First-principles data

1. cubic diamond (carbon), Hᵢ–Hᵢ pair: r2SCAN (remark: at or just beyond a band edge in HSE06) transition level above valence band (+2/0) -0.45 eV